Within r²SCAN, La3PtN [Pnma] is found to have a reflectivity (450 nm) of 27 %, a reflectivity (550 nm) of 45 %, a reflectivity (633 nm) of 51 % and a reflectivity (650 nm) of 52 %. Within r²SCAN, Na2BaMg(PO4)2 [P-3] is found to have an average Bader charge of Na of 0.89 e, an average Bader charge of Ba of 1.65 e, an average Bader charge of Mg of 1.79 e, an average Bader charge of P of 3.87 e and an average Bader charge of O of -1.62 e. Within r²SCAN, Hf3MoAl8 [R3m] is found to have a N(EF) including spin-orbit coupling of 0.39 per eV per atom. SrZn2Sb2 [P-3m1] was studied in r2SCAN+rVV10, where its N_4d(EF) of Sr in states/(eV·Sr atom) equals 0.001, its N_3d(EF) of Zn in states/(eV·Zn atom) equals 0.001, its N_5s(EF) of Sb in states/(eV·Sb atom) equals 0.001 and its N_5p(EF) of Sb in states/(eV·Sb atom) equals 0.018. Within r2SCAN+rVV10, CuZn2SbSe4 [I-42m] is found to have a splitting of the top two valence bands of 0.88 eV. RbMg2Cd2As3 [R-3m] was studied in r2SCAN+rVV10, where its computed bandgap energy equals 0.59 eV. Within r²SCAN, Ta4Rh5Ga [Pmmm] is found to have a shortest Rh–Ga distance of 2.72 angstrom and a shortest Ta–Rh distance of 2.75 angstrom. Within r2SCAN+U, Cu7V6O19 [P-1] is found to have a Cu 3d electron count per atom (filled states) of 9.6, an occupied Cu 3d band center relative to the valence band maximum of -1.52 eV, a V 3d electron count per atom (filled states) of 2.9, an occupied V 3d band center relative to the valence band maximum of -4.41 eV, an O 2p electron count per atom (filled states) of 4.9 and an occupied O 2p band center relative to the valence band maximum of -4.26 eV.